We ran PBEsol ΔSCF on HSE06 geometries on an O atom (bonded to 1 H at 0.96 Å and 1 Si at 1.60 Å with an angle of 120°; 3.3 Å into the amorphous SiO2 from the interface at the Si face (0001) of 4H-SiC) in a stack of SiO2 on polar 4H-SiC surfaces (remark: atoms' shifts narrowly missed their lab check; one small model of the interface) and found that its O 1s BE shift (reference: mean peak position inside the amorphous SiO2 film) is -0.49 eV, its initial-state (IS) term of the O 1s core-level shift (CLS) with the mean line inside the amorphous SiO2 taken as zero is -0.69 eV and its total minus initial-state O 1s core-level shift (both relative to the mean line inside the amorphous SiO2) is 0.20 eV. When an O atom (neighbours Zn at 2.05 Å (which has 5 O), In at 2.12 Å (5 O), In at 2.18 Å (5 O), In at 2.27 Å (5 O); 2.72 Å from the defect) at an O vacancy holding one H (charge +1; as H on metal; the missing O was bonded to 3 In and 1 Zn; nearest metals In at 2.1 Å, In at 2.3 Å, In at 2.4 Å, Zn at 2.4 Å and Zn at 3.0 Å) in a-InGaZnO4 is calculated with r²SCAN ΔSCF (remark: not checked against measurements; a learned potential made the glass; without the cell's charged background, about 0.2 eV higher per unit of positive charge), the XPS chemical shift ΔE_b of the O 1s level relative to its mean in the defect-free film is -0.03 eV.